{"compound": "SbNbO₄", "space_group": "Pnna, orthorhombic", "method": "PBE", "density ρ [g/cm³]": 5.434, "mean NN distance [Å]": 1.936, "a [Å]": 5.657, "lattice parameter b [Å]": 11.95, "c-axis lattice parameter [Å]": 5.041, "⟨d⟩ from the Sb site to its 4 NNs [Å]": 2.140, "measured": "SbNbO4 (stibiocolumbite, Pna21): density = 5.68 g/cm³"}
{"compound": "CoAgCu2", "space_group": "P2/m", "method": "PBE", "density ρ [g/cm³]": 9.194, "mean NN distance [Å]": 2.621, "a [Å]": 4.615, "lattice parameter b [Å]": 2.621, "c-axis lattice parameter [Å]": 4.664, "lattice angle β of the conventional cell [degrees]": 109.8}
{"compound": "MgS", "space_group": "F4̄3m, cubic", "method": "LDA", "density ρ [g/cm³]": 2.132, "mean NN distance [Å]": 2.425, "a [Å]": 5.600, "⟨d⟩ from the S site to its 4 NNs [Å]": 2.425, "measured": "a = 5.62 Å (zincblende); MgS (cubic, Fm-3m): density = 2.68 g/cm³ (theoretical density)"}
{"compound": "ordered Ti₀.₅Zr₀.₅SiO₄", "space_group": "I4̄m2, tetragonal", "method": "PBE", "density ρ [g/cm³]": 4.214, "mean NN distance [Å]": 1.713, "a [Å]": 6.532, "c-axis lattice parameter [Å]": 5.972, "⟨d⟩ from the Ti site to its 8 NNs [Å]": 2.141}
{"compound": "rocksalt YBi", "method": "PBE", "density ρ [g/cm³]": 7.796, "mean NN distance [Å]": 3.166, "a [Å]": 6.331, "⟨d⟩ from the Bi site to its 6 NNs [Å]": 3.166, "measured": "a = 6.256 Å (NaCl type)"}
{"compound": "PbCaF₄", "space_group": "R3̄m, rhombohedral", "method": "PBE", "density ρ [g/cm³]": 5.588, "mean NN distance [Å]": 2.421, "a [Å]": 4.078, "c-axis lattice parameter [Å]": 40.03, "⟨d⟩ from the Pb site to its 8 NNs [Å]": 2.567}
{"compound": "Hf₅TaC₄", "space_group": "P3m1, trigonal", "method": "PBE", "density ρ [g/cm³]": 12.44, "mean NN distance [Å]": 2.230, "a [Å]": 3.267, "c-axis lattice parameter [Å]": 16.19, "mean first-shell distance at the Hf site [Å]": 2.290}
{"compound": "sodalite-type Ca₄Al₆O₁₃", "system": "(001)-plane biaxial strain: -2%", "method": "PBE", "density ρ [g/cm³]": 2.568, "mean NN distance [Å]": 1.874, "smallest first-neighbour distance of aluminum [Å]": 1.763, "maximum first-shell bond length around aluminum [Å]": 1.767, "out-of-plane strain normal to (001) [%]": 2.186, "measured": "unstrained Ca4Al6O13 (sodalite type, I-43m): density = 2.5 g/cm³ (single crystal, directly measured density)"}